Simulation summary

ferroelectric RDP (RbH2PO4) / DD-r2SCANH with spin-orbit coupling / bandgap difference (lowest direct − fundamental, DD-r2SCANH) 0.00 eV
gamma-InSe (R3m) / DD-r2SCANH with spin-orbit coupling / bandgap difference (lowest direct − fundamental, DD-r2SCANH) 0.00 eV
trigonal TlLaCd3Se5 (#156) / DD-r2SCANH with spin-orbit coupling / bandgap difference (lowest direct − fundamental, DD-r2SCANH) 0.05 eV
KBe2(BO3)F2 (R32) / DD-r2SCANH / bandgap difference (lowest direct − fundamental, DD-r2SCANH) 0.00 eV
La2SeF4 (R-3m) / DD-r2SCANH with spin-orbit coupling / bandgap difference (lowest direct − fundamental, DD-r2SCANH) 0.00 eV
rhombohedral SrZrN2 (#166) / DD-r2SCANH with spin-orbit coupling / bandgap difference (lowest direct − fundamental, DD-r2SCANH) 0.53 eV
Sr3Sc2O5Te (P4/mmm) / DD-r2SCANH with spin-orbit coupling / bandgap difference (lowest direct − fundamental, DD-r2SCANH) 0.00 eV
InSn2Ta3O10 (P4/mmm) / DD-r2SCANH with spin-orbit coupling / bandgap difference (lowest direct − fundamental, DD-r2SCANH) 1.01 eV
monoclinic BeGeO3 (#12) / DD-r2SCANH with spin-orbit coupling / bandgap difference (lowest direct − fundamental, DD-r2SCANH) 0.00 eV
cubic perovskite SrGeO3 / DD-r2SCANH with spin-orbit coupling / bandgap difference (lowest direct − fundamental, DD-r2SCANH) 0.69 eV
tetragonal MgIn2F4 (#139) / DD-r2SCANH with spin-orbit coupling / bandgap difference (lowest direct − fundamental, DD-r2SCANH) 0.06 eV
monoclinic LuAlB2O6 (#15) / DD-r2SCANH with spin-orbit coupling / bandgap difference (lowest direct − fundamental, DD-r2SCANH) 0.09 eV